formula	symmetry	system	theory	remark	result
Co5NiAl6	P2/m, no. 10	-	optB88-vdW	-	near-Fermi-level density of states (DOS, window half-width ≈ 0.4 eV) 0.540 states/eV per atom
BaRhCu2	R3m, no. 160	neutral vacant Rh site (Va_Rh), 32-atom cell	HSE12	doubtful: the average over energy may be far from the value at the Fermi level itself, and can even change the other way	near-Fermi-level density of states (DOS, window half-width ≈ 0.4 eV) 0.350 states/eV per atom
LaCu2Al3	P6/mmm	neutral La vacancy, 72-atom cell, from the pure elements	SOGGA	doubtful: it includes the strain energy of another functional's geometry	ΔEf 4.58 eV
Cr3Si-type V3Ni	-	Cd substitutional on Ni (Cd_Ni), 1 in 8	DFT (PBEsol)	-	ΔE_sub 2.19 eV